Simulation summary

| crystal | symmetry | case | method | remark | result |
|---|---|---|---|---|---|
| In4GaTe3Se2 | #160 | - | r²SCAN | - | theoretical E_gap 0.00 eV |
| HgBiAs(11-20) surface | #156 | 8.2-Å-thick slab | r2SCAN+SOC | - | electron affinity (EA) 3.83 eV |
| Ti2NiAl3 | P63/mmc | - | PBEsol+DMFT | - | largest lasting magnetic moment of any d shell in the paramagnetic regime 0.418 Bohr magnetons; max. d-shell μ_inst 1.681 Bohr magnetons; ratio of the quasiparticle effective mass to the band mass 1.334 |
| Cr3C2 | #167 | vanadium substitutional on Cr, substitution level 1/24 | r²SCAN | - | density of states within about 0.4 eV of the Fermi energy 0.993 states/eV per atom |
| Ni2Zr2Ge3(110) surface | #63 | 7.6-Å-thick slab | DFT-LDA | - | density of states within about 0.2 eV of the Fermi energy 0.720 states/eV per atom |
| triclinic CaSi2O5 | - | - | GGA-PBEsol | - | theoretical largest gap near EF 4.988 eV; theoretical electronic gap between occupied and empty levels 4.988 eV |
| LiAg2Cl3 | #139 | - | GGA-PBEsol | - | shear modulus (VRH average) 8.07 GPa; Young's modulus (Voigt–Reuss–Hill average) 22.97 GPa; elastic constant C11 64.92 GPa; elastic constant C12 47.82 GPa; elastic constant C13 37.22 GPa; elastic constant C33 69.32 GPa |
| AlB2-type MnB2 | #191 | Cd substitutional on Mn, substitution level 1/8 | SevenNet-l3i5 (machine-learned potential) | - | substitution energy 3.88 eV |
| Cs2LiIrBr6 | #164 | - | DFT-LDA | without LO-TO splitting | top zone-centre optical mode 328 1/cm |
| WSi3O8 | C222 | - | SOGGA11 | - | cell volume per atom 9.6 A^3/atom |
| MgPbBr4 | P2/m | sheet, 1 layer | HSE06+D3 | - | cleavage energy 0.13 J/m^2 |
| Ga5Al2As6Sb | #160 | neutral Sb self-interstitial, 42-atom simulation cell | GGA-PBEsol | doubtful: it relaxed to a cell whose proportions differ from the given one's by over 8% | theoretical electronic gap between occupied and empty levels 0.000 eV |
| ScInAl(11-20) surface | #187 | 7.0-Å-thick slab | r²SCAN | - | theoretical E_gap 0.00 eV |
| RbMgCrBr6(11-20) surface | #149 | 10.0-Å-thick slab | HISS | - | largest local magnetic moment (spin contribution) 3.051 Bohr magnetons |
| Ti3Al | P63/mmc | Au substituting for Al, 1 in 6 | optB88-vdW | doubtful: it includes the strain energy of another functional's geometry | substitution energy 0.37 eV |
| NbPt | - | (100) thin film, ≈9-Å-thick layer | PBEsol+SOC | - | vacuum work function 4.83 eV |
| Ca2MnI6 | - | Te substitutional on I in a sheet, substitution level 1/24 | HLE16 | doubtful | electron affinity (EA) 6.84 eV |
| KLi2F3 | #139 | - | LC-ωPBE | - | theoretical largest gap near EF 15.09 eV; theoretical electronic gap between occupied and empty levels 15.09 eV |
| Sc4Ru2PdGa(11-20) surface | #166 | 4.5-Å-thick slab | HSE | - | theoretical E_gap 0.00 eV |
| thortveitite (Sc2Si2O7) | C2/m | Nb substituting for Sc, 1 in 6 | MS0 | doubtful: it includes the strain energy of another functional's geometry | substitution energy 4.77 eV |
| Li4MgZnCd2As4 | #121 | - | HSEsol | - | electron band mass 0.10 m0 |
| Sn2GeSi3N8 | #12 | Pb substitutional on Ge, substitution level 1/4 | r²SCAN | - | theoretical largest gap near EF 1.316 eV; theoretical electronic gap between occupied and empty levels 1.316 eV |
| TiMo4S8Se2 | - | neutral Ti-on-Mo antisite (site 2 of 4) in a sheet, 30-atom cell, from the pure elements | r²SCAN | - | formation energy -0.86 eV |
| W3Mo3Al2 | #155 | neutral W vacancy, 32-atom host supercell, chemical potentials taken from the elemental phases | MACE-MPA-0 (machine-learned potential) | - | formation energy 2.55 eV |
| Cs3GaF6(11-20) surface | #148 | 13.4-Å-thick slab | optPBE-vdW | doubtful: it includes the strain energy of another functional's geometry | E_surf 0.37 J/m^2 |
| FrTl3I4 | #65 | In substitutional on Tl (site 1 of 2), substitution level 1/12 | HSE | - | theoretical largest gap near EF 2.821 eV; theoretical electronic gap between occupied and empty levels 2.821 eV |
| scheelite-type BaWO4 | #88 | - | GW (G₀W₀@r2SCAN) | - | theoretical largest gap near EF 7.130 eV; theoretical electronic gap between occupied and empty levels 7.130 eV |
| CaPdCuGa | #160 | neutral Pd vacancy, 32-atom host supercell, chemical potentials taken from the elemental phases | PET-OMat-S (machine-learned potential) | - | formation energy 1.47 eV |
| Au6GeBi2(0001) surface | #164 | 17.4-Å-thick slab | SCAN+rVV10 | - | vacuum work function 4.89 eV |
| Au6Cu7 | R-3m | - | GGA-PBEsol | - | E_form 0.00 eV per atom |
| La5Ag | P4/mmm | Cu substituting for Ag, 1 in 4 | r²SCAN | - | density of states within about 0.4 eV of the Fermi energy 1.373 states/eV per atom |
| BeZnSiGeAs4 | #82 | - | GGA-PBEsol | - | elastic constant C33 120.5 GPa; elastic constant C44 60.40 GPa; largest normal-mode wavenumber at the simulation cell's Brillouin-zone center 510.6 1/cm; formation energy referenced to the I-4 phases of BeZnGe2As4 and BeZnSi2As4 2.906 meV/atom; polycrystalline Poisson's ratio ν (Hill average) 0.237; longitudinal sound velocity vl (polycrystalline) 5.379 km/s |